Computed values

Crystal; Space group; Functional; Result
monoclinic Hf2Li2MnSe6; C2/m, No. 12; r2SCAN; "electric field gradient Vzz at Li 0.016 ×10²¹ V/m²; asymmetry parameter of the electric field gradient at Li 0.28; unsigned quadrupole coupling constant (QCC) of Li 0.016 MHz; highest Li NQR frequency 0.008 MHz; electric field gradient Vzz at Mn -1.87 ×10²¹ V/m²; asymmetry parameter of the electric field gradient at Mn 0.19"
rhombohedral Ba6N6ORe2; R-3, No. 148; r2SCAN; "electric field gradient Vzz at Ba 7.11 ×10²¹ V/m²; asymmetry parameter of the electric field gradient at Ba 0.88; unsigned quadrupole coupling constant (QCC) of Ba 40.6 MHz; highest Ba NQR frequency 22.8 MHz; electric field gradient Vzz at Re 72.8 ×10²¹ V/m²; asymmetry parameter of the electric field gradient at Re 0.00"
tetragonal Co3MnSi4U2; P-4m2, No. 115; r2SCAN; "electric field gradient Vzz at Mn -2.94 ×10²¹ V/m²; asymmetry parameter of the electric field gradient at Mn 0.08; unsigned quadrupole coupling constant (QCC) of Mn 23.5 MHz; highest Mn NQR frequency 7.04 MHz"
tetragonal BaK2O7Pa2; I4/mmm, No. 139; r2SCAN; "electric field gradient Vzz at K -1.54 ×10²¹ V/m²; asymmetry parameter of the electric field gradient at K 0.00; unsigned quadrupole coupling constant (QCC) of K 2.24 MHz; highest K NQR frequency 1.12 MHz; electric field gradient Vzz at Ba -0.77 ×10²¹ V/m²; asymmetry parameter of the electric field gradient at Ba 0.00"
tetragonal Hf2MnRu; P4/mmm, No. 123; r2SCAN; "electric field gradient Vzz at Hf -11.3 ×10²¹ V/m²; asymmetry parameter of the electric field gradient at Hf 0.53; unsigned quadrupole coupling constant (QCC) of Hf 921 MHz; highest Hf NQR frequency 192 MHz; electric field gradient Vzz at Mn 0.64 ×10²¹ V/m²; asymmetry parameter of the electric field gradient at Mn 0.00"
tetragonal CrRh6W; P4/mmm, No. 123; r2SCAN; "electric field gradient Vzz at W -1.75 ×10²¹ V/m²; asymmetry parameter of the electric field gradient at W 0.00; electric field gradient Vzz at Cr 0.17 ×10²¹ V/m²; asymmetry parameter of the electric field gradient at Cr 0.00; unsigned quadrupole coupling constant (QCC) of Cr 0.630 MHz; highest Cr NQR frequency 0.315 MHz"
monoclinic Ba4CO9Tl2; Cm, No. 8; r2SCAN; "electric field gradient Vzz at Tl -44.7 ×10²¹ V/m²; asymmetry parameter of the electric field gradient at Tl 0.44; electric field gradient Vzz at C 3.14 ×10²¹ V/m²; asymmetry parameter of the electric field gradient at C 0.01"
K2PdVSe4; Fddd; r2SCAN+rVV10; "electric field gradient Vzz at K 1.25 ×10²¹ V/m²; asymmetry parameter of the electric field gradient at K 0.73; unsigned quadrupole coupling constant (QCC) of K 1.82 MHz; highest K NQR frequency 0.988 MHz; electric field gradient Vzz at V -2.52 ×10²¹ V/m²; asymmetry parameter of the electric field gradient at V 0.35"